First-principles data

[r²SCAN] Mg₄In₅ [I4/mmm, No. 139]: magnesium electric field gradient (V_zz) = -0.13 ×10²¹ V/m², Mg quadrupolar asymmetry parameter η_Q = 0.07, absolute value of the nuclear quadrupole coupling constant of magnesium = 0.618 MHz, frequency of the uppermost Mg NQR line = 0.185 MHz
[r²SCAN] Ca₃PdN [Pmma, No. 51]: nitrogen electric field gradient (V_zz) = 0.35 ×10²¹ V/m², N quadrupolar asymmetry parameter η_Q = 0.68, absolute value of the nuclear quadrupole coupling constant of nitrogen = 0.175 MHz, frequency of the uppermost N NQR line = 0.161 MHz
[r²SCAN+rVV10] Nb(PF6)F4 [P-1]: niobium electric field gradient (V_zz) = -12.7 ×10²¹ V/m², Nb quadrupolar asymmetry parameter η_Q = 0.22, absolute value of the nuclear quadrupole coupling constant of niobium = 98.5 MHz, frequency of the uppermost Nb NQR line = 16.4 MHz, phosphorus electric field gradient (V_zz) = -3.22 ×10²¹ V/m², P quadrupolar asymmetry parameter η_Q = 0.56
[r²SCAN+rVV10] BaY₂Se₄ [Cmcm, No. 63]: barium electric field gradient (V_zz) = 7.29 ×10²¹ V/m², Ba quadrupolar asymmetry parameter η_Q = 0.08, absolute value of the nuclear quadrupole coupling constant of barium = 41.6 MHz, frequency of the uppermost Ba NQR line = 20.8 MHz, yttrium electric field gradient (V_zz) = -4.96 ×10²¹ V/m², Y quadrupolar asymmetry parameter η_Q = 0.36
[r²SCAN] La₃Co₃Cu [Cmcm, No. 63]: copper electric field gradient (V_zz) = -6.29 ×10²¹ V/m², Cu quadrupolar asymmetry parameter η_Q = 0.20, absolute value of the nuclear quadrupole coupling constant of copper = 33.5 MHz, frequency of the uppermost Cu NQR line = 16.8 MHz
[r²SCAN+U+rVV10] In2CrF4 [P2/m]: indium electric field gradient (V_zz) = 4.46 ×10²¹ V/m², In quadrupolar asymmetry parameter η_Q = 0.26, absolute value of the nuclear quadrupole coupling constant of indium = 83.3 MHz, frequency of the uppermost In NQR line = 13.8 MHz, chromium electric field gradient (V_zz) = -10.6 ×10²¹ V/m², Cr quadrupolar asymmetry parameter η_Q = 0.39
[r²SCAN] YMnInS₃ [Cmcm, No. 63]: indium electric field gradient (V_zz) = 1.79 ×10²¹ V/m², In quadrupolar asymmetry parameter η_Q = 0.56, absolute value of the nuclear quadrupole coupling constant of indium = 33.4 MHz, frequency of the uppermost In NQR line = 5.42 MHz
[r²SCAN] NaLiRuCl₆ [P3̄1c, No. 163]: chlorine electric field gradient (V_zz) = 18.0 ×10²¹ V/m², Cl quadrupolar asymmetry parameter η_Q = 0.33, absolute value of the nuclear quadrupole coupling constant of chlorine = 35.6 MHz, frequency of the uppermost Cl NQR line = 18.1 MHz